Simulation summary

crystal  space group  system  theory  remark  result
hexagonal La<sub>2</sub>O<sub>3</sub>  P-3m1  F–Al complex (F<sub>O</sub>–Al<sub>La</sub>), charge 0, spin 1/2, on the O site with 6 La at a mean 2.73 Å, about C1 symmetry, nucleus: La with 7 O at 2.41 to 2.97 Å, 3.76 Å from the atom with the most spin  r2SCAN on HSE06 geometries  the cell is far too small for this state; the isotropic part lacks core polarization  isotropic hyperfine constant a<sub>iso</sub> of ¹³⁹La 27.4 MHz; lanthanum-139 axial hyperfine parameter b (with A∥ = a + 2b) 8.79 MHz
amorphous In-Zn-O with In:Zn = 1:2  -  O atom (bonded to 2 In and 2 Zn; 3.72 Å from the defect) at an O vacancy holding one H (charge -1; as H on metal; the missing O was bonded to 4 Zn; nearest metals Zn at 1.6 Å, Zn at 1.6 Å, Zn at 1.8 Å, Zn at 2.1 Å and Zn at 3.3 Å)  DFT (r2SCAN)  such values missed their lab check; a learned potential made the glass; it may ionize in a larger cell; metals trap two of the electrons, and in HSE06 such forms are almost never as stable as charge +1  ¹⁷O quadrupole coupling C_Q (eQV_zz/h) -1.39 MHz; asymmetry parameter η of the electric field gradient tensor 0.32
polar orthorhombic (Pca21) Hf0.5Zr0.5O2 with Sr on 6.25% of the cation sites and W on 6.25% of the cation sites  -  stress-free, one quasi-random Hf14Zr14Sr2W2O64 cell, uniform polarization reversal with the polar and spacer layers swapping roles  DFT (LDA)  not checked against measurements  transition-state energy for polarization switching, relative to the initial polar state 30.1 meV per formula unit; ΔE(reversed − initial), same dopant site occupancy -6.4 meV per formula unit; switched charge density along c divided by two (P<sub>s</sub>) 55.3 μC/cm²
TaB<sub>2</sub>  P6/mmm  F diffusing interstitially, highest saddle point for diffusion in the (001) plane, F coordinated by 2 B  DFT (r2SCAN)  the real crystal is probably full of vacancies, unlike this ideal one  minimum F-B distance 1.54 angstrom; d(F–nearest ideal B site) 1.17 angstrom; jump length λ of the fluorine atom 0.93 angstrom
H migration toward the Si/Ti-terminated (0001) face of Ti<sub>5</sub>Si<sub>3</sub> from just beneath it  -  most weakly held atom of an adsorbed H layer, 10.4 atoms per nm² (5 per cell), remainder left on the surface, deeper minimum (2.15–4.3 Å) to shallower minimum (≤ 2.15 Å), both lowest-energy sites, tunneling ignored  RPBE + harmonic transition-state theory on rescaled rev-vdW-DF2 geometries and vibrations  not checked against measurements  log₁₀ rate constant (s⁻¹) at 200 °C 9.1; log₁₀ rate constant (s⁻¹) at 300 °C 9.8; log₁₀ rate constant (s⁻¹) at 400 °C 10.2
WCl<sub>5</sub> adsorbed on the silicon-terminated (112) face of tetragonal WSi<sub>2</sub> already covered with 6.4 chlorine atoms per square nanometer  -  periodic surface cell of 1.24 square nanometres  rev-vdW-DF2  this method missed its lab check on clean surfaces; the surface itself rearranges; the layer has a lower arrangement that the search missed; may include a further rebuilding of the surface; it binds differently on the clean surface  coverage-induced change in adsorption energy from the clean surface (positive if weaker) 2.30 eV
monoclinic ZrO<sub>2</sub>  P2<sub>1</sub>/c  substitutional Si on the Zr site, isotropic average, charge-neutral defect, Si displaced from the lattice site after relaxation  PBEsol (partly with r2SCAN force constants) + T-matrix and Boltzmann transport  the same calculation in r2SCAN missed its lab check; the host's anharmonic force constants fit less well than usual  number density of defects degrading the 300 K lattice thermal conductivity by 10% 3.5e+19 per cm³; number density of defects degrading the 300 K lattice thermal conductivity by 50% 5.4e+20 per cm³
amorphous InGaZnO_x (In/Ga/Zn molar ratio 2/1/3)  -  24 In atoms, non-defective cell, melt-quench realization 4  HSE06 on r2SCAN geometries  such values missed their lab check, which had only other elements; a learned potential made the glass  absolute indium-115 quadrupolar coupling C_Q averaged over all indium atoms 218 MHz; mean absolute value of C_Q (e²qQ/h) for ¹¹⁵In in the 11 InO5 polyhedra 229 MHz; mean absolute value of C_Q (e²qQ/h) for ¹¹⁵In in the 13 InO6 polyhedra 208 MHz
β-Si<sub>3</sub>N<sub>4</sub>(0001) with 6.0 NH<sub>2</sub>/nm² and 6.0 NH/nm²  -  band of the C-H stretch of CH2 bonded to C and N (the higher in wavenumber of 2 such; one mode per cell) at the reacting site before the step N-Hf(NH2)(NEtMe)2* + NH3 → N-Hf(NH2)2(NEtMe)* + HNEtMe (earlier: Hf(NEtMe)4 binds at N-H and loses NEtMe as HNEtMe, then NH3 replaces the grafted group's NEtMe with NH2, releasing HNEtMe), slab model with a cell area of 1.5 nm²  DFT-PBEsol  -  d<sub>avg</sub> of the bonds involved in the stretching mode 1.107 angstrom
Cl transfer from adsorbed SiCl<sub>3</sub>CH<sub>3</sub> to the Ni/Si-terminated NiSi(010) surface (unit cell with b < a < c) to give SiCl<sub>2</sub>CH<sub>3</sub>* and Cl*  -  -  optB88-vdW//rev-vdW-DF2  the same calculation in rev-vdW-DF2 missed its lab check  activation energy from the adsorbed reactant 0.87 eV; apparent activation barrier, referenced to the gas-phase reactant 0.34 eV
interstitial H near the interface of pseudomorphic Al0.5Ga0.5N on GaN(0001)  -  6.3 Å into the Al0.5Ga0.5N from interface 1, the Ga face, (0001), of GaN against Al0.5Ga0.5N, bonded to 1 Ga + 1 N at charge +1, bonded to 2 Al + 1 Ga at charge -1  hybrid DFT (HSE06)  one site in one model; the H stays a proton, with its electrons on the stack's own atoms  total spin moment in charge state 0 1 Bohr magnetons; shortest bond distance from the H atom, to a neighbouring N, charge state 0 1.063 angstrom; IAO charge on the hydrogen atom (q = 0) 0.19 e; largest Hirshfeld atomic magnetic moment, on Ga, in charge state 0 0.32 Bohr magnetons
C  Fd-3m  N–Ge complex (N<sub>C</sub>–Ge<sub>C</sub>), Cs-symmetric defect, net charge 0  HSE06 at r2SCAN's lattice  -  interatomic distance d_N–C from the defect N, averaged over 2 adjacent C atoms 1.424 angstrom
hydrogen interstitial defect in a-In-Sn-O, In/Sn = 9/1  -  sample #6, 153 atoms  DD-PBE0 + transition-state theory with r2SCAN prefactors  a learned potential made the glass; the activation energy is too high, to judge by measurements on In-Ga-Zn oxides  Arrhenius activation energy of the defect diffusivity (q = +1, 100–400 °C) 1.41 eV; log10 of the frequency factor D<sub>0</sub> for diffusion in cm²/s, charge +1, 100–400 °C -1.0
Si  Fd-3m  Ag substituting for Si at the Lomer dislocation, Burgers vector 1/2⟨110⟩, line along ⟨110⟩, glide plane (001), core structure: 5/7 ring, one defect per 15.4 Å of line  DFT (r2SCAN)  this method missed its lab check; may be much too strong, as the cell's other dislocations add to the shear; the crystal between the cell's cores is strongly sheared  binding energy to the dislocation (positive = attractive) at a Fermi level 0.21 eV above the VBM 1.16 eV; binding energy to the dislocation (positive = attractive) at a Fermi level 0.54 eV above the VBM 1.49 eV
AlN  F-43m  in shear on (111) along [11-2], other stresses relaxed  DFT-PBEsol  -  true shear stress at a shear strain of 38.5% 9.93 GPa
BN  F-43m  vanadium (V, which isn't a vacancy) on B's site, net spin 1 μB at charge +1 and 2 μB at charge 0  DFT (r2SCAN)  such barriers missed their lab check, and real ones can be far lower  classical barrier for hole capture at charge state 0 (configuration-coordinate diagram) 0.70 eV; Marcus barrier for valence-band hole capture by the 0 charge state 0.59 eV
wurtzite GaN  -  F–F complex (F<sub>i</sub>–F<sub>i</sub>), Cs-symmetric defect, net charge -2  RPBE at r2SCAN's lattice  -  length of the shortest F–Ga bond at the defect center in a supercell of 72 lattice sites with single-k-point sampling 1.946 angstrom; bond length r(F–Ga) (2nd shortest at the defect centre, 72-site simulation cell, one k-point) 1.956 angstrom
bond scission in CH<sub>3</sub>OH* to give CH<sub>3</sub>* and OH* on Ir(211) with a pre-existing CH<sub>2</sub>CHCH<sub>2</sub> adlayer of density 1.8 nm⁻²  -  periodic surface cell of 1.09 square nanometres  harmonic transition-state theory on rev-vdW-DF2  this method missed its lab check on clean surfaces' barriers  log10 of the forward rate constant in s⁻¹ at 200 °C -1.8; log10 of the forward rate constant in s⁻¹ at 300 °C 0.8; log10 of the forward rate constant in s⁻¹ at 400 °C 2.6; log10 of the backward rate constant in site⁻¹ s⁻¹ at 300 °C and unit coverages -9.3; log10 of the reactive sticking probability at 300 °C, assuming no blocking by the layer -9.5
elementary step AlH(CH<sub>3</sub>)<sub>2</sub>Cl* + * → AlH(CH<sub>3</sub>)<sub>2</sub>* + Cl* on NiAl(100) with Al termination  -  -  rev-vdW-DF2  this method puts whole depositions too far uphill; a bond is so stretched that an adsorbate may be little more than its pieces  energy change of the surface reaction, each species adsorbed on its own -0.16 eV
amorphous In-Zn-O with In:Zn = 1:1  -  Zn atom (bonded to 4 O; 3.85 Å from the defect) at an O vacancy (charge +2; the missing O was bonded to 4 In; nearest metals In at 2.6 Å, In at 2.7 Å, In at 2.7 Å, In at 2.8 Å and Zn at 3.4 Å)  DFT (r2SCAN)  not checked against measurements; a learned potential made the glass; includes a lasting rearrangement of the glass; without the cell's charged background, about 0.2 eV higher per unit of positive charge; with the core hole its sign may differ  initial-state contribution to the Zn 1s binding energy shift from the average over Zn atoms in the defect-free film 0.18 eV; defect-induced initial-state shift in the Zn 1s binding energy of the same atom -0.02 eV
F<sub>2</sub> on a suspended single layer of WS<sub>2</sub>  -  coverage 0.72 per nm², reacted: split into 2 × F (on S), 1 F-F bond opened  rev-vdW-DF2//r2SCAN+rVV10  not checked against measurements; other products may be lower  reactive adsorption energy E<sub>ads</sub> vs. gas-phase adsorbate (more negative = stronger binding) -1.66 eV
N2 adsorbed on Mo(110) precovered with 1.7 PhEt per nm²  -  1.75 nm² cell, PhEt: ethylbenzene  optB88-vdW//rev-vdW-DF2  the same calculation in rev-vdW-DF2 missed its lab check on clean surfaces; the search may have missed a lower arrangement of the layer; the clean surface's cell may differ in width  coverage-induced change in adsorption energy from the clean surface (positive if weaker) -0.03 eV
Hf  P63/mmc  dissolved Fe  optB86b-vdW on r2SCAN geometries  the same calculation in r2SCAN missed its lab check  equilibrium activation enthalpy of interstitial diffusion, with its most stable site as the zero of energy 0.59 eV
Si<sub>0.5</sub>Ge<sub>0.5</sub>(100) with OH bonded to each dimer's Si and H bonded to its Ge, alternating from side to side along the dimer row  -  band of the symmetric Mo-O stretch of O bonded to Mo (one mode per cell) at the reacting site after the step O-H* + MoO2Cl2 → O-MoO2Cl* + HCl, slab model with a cell area of 1.2 nm²  r2SCAN+rVV10  one random arrangement of the alloy; the product may have lower forms  vibrational frequency in the harmonic approximation 992 1/cm; ω<sub>harm</sub> (D in place of H) 992 1/cm
SnS-type Janus monolayer PbSnS<sub>2</sub> having Sn–S atoms on the top face and Pb–S atoms on the bottom face  -  after relaxation of an initially polar structure  DFT (LDA)  not checked against measurements  cation effective charge over the full polar displacement 4.9 e
α-quartz SiO2(0001) with 9.7 geminal silanols per nm²  -  intact adsorbed BH3, coverage 0.70 per nm²  r2SCAN on r2SCAN+rVV10 geometries  -  ΔVL on adsorption with respect to the adsorbate-free substrate 0.38 eV
Mo<sub>3</sub>Si  Pm-3n  N interstitial defect, lowest-energy site, N coordinated by 1 Si and 2 Mo, N from NH<sub>3</sub> with H<sub>2</sub> as by-product  RPBE on rescaled r2SCAN geometries  not checked against measurements  E<sub>sol</sub> (no ZPE) 3.42 eV; zero-point-corrected dissolution energy (zero-point term from r²SCAN) 3.03 eV
gaseous WBr2  -  name: tungsten dibromide  binary-encounter-Bethe (BEB) theory on G0W0 levels//ωB97X-D3(BJ)  not checked against measurements  total electron ionization (EI) cross-section maximum 14.8 Å²; electron energy at the peak of the ionisation cross section 60 eV
gas-phase dissociative electron attachment e⁻ + Cu(nacnac)(PF3) → Cu(PF3) + nacnac⁻  -  nacnac: N,N'-dimethyl-2,4-pentanediiminato  r2SCAN-D4//ωB97X-D3(BJ)  not checked against measurements  minimum energy thermochemically required for the reaction at 0 K 2.96 eV
amorphous InGaZnO_x (In/Ga/Zn molar ratio 10/1/1)  -  H atom (of a hydroxyl; nearest O at 0.987 and 1.74 Å; its O has In at 2.12 Å (which has 5 O), Zn at 2.17 Å (4 O), In at 2.35 Å (6 O)) at interstitial H (charge -1; as a hydroxyl; nearest metals In at 2.3 Å, Zn at 2.4 Å, In at 2.5 Å, In at 2.7 Å and In at 2.9 Å)  DFT (r2SCAN)  such values missed their lab check, which had only other elements; a learned potential made the glass; it may ionize in a larger cell; metals trap two of the electrons, and in HSE06 such forms are almost never as stable as charge +1; includes a lasting rearrangement of the glass  C_Q(²H) 0.224 MHz; asymmetry parameter η of the electric field gradient tensor 0.01
ordered Hf<sub>0.5</sub>Zr<sub>0.5</sub>O<sub>2</sub>  P2<sub>1</sub>  Pt interstitial defect, chemically ordered alloy  G₀W₀@r2SCAN + r2SCAN relaxation energies  a lower state may be missing; spin-orbit coupling matters here, and is left out; less sure for a partly filled d or f shell; the host's gap may be too narrow; not converged with the cell's size; not checked against measurements  (2+/0) defect level above the top of the valence band 2.92 eV
Co(iPr-amd)2 adsorbed on Co/Si-terminated CoSi(100) precovered with 0.6 iPr-amd per nm²  -  1.56 nm² cell, iPr-amd: N,N'-diisopropylacetamidinate  r2SCAN+rVV10//rev-vdW-DF2  the same calculation in rev-vdW-DF2 missed its lab check on clean surfaces; the energy of spin polarization is rev-vdW-DF2's; an adsorbed state may be short-lived; close to its periodic image, so may depend on the cell's size; the slab's lower magnetic state isn't used; may be off by tenths of an eV, from the treatment of spin; may be bound too weakly, as this method favours another spin  coverage-induced change in adsorption energy from the clean surface (positive if weaker) 1.52 eV